InGaZnO4 in a low-density amorphous state at 4.75 g/cm³, In atom (bonded to 5 O at 2.05 to 2.24 Å) (the lower in coupling of 2 such), quenched sample no. 3, free of defects by HSE06 on r²SCAN geometries (remark: such values missed their lab check, which had only other elements; a learned potential made the glass) => C_Q(¹¹⁵In) -224 MHz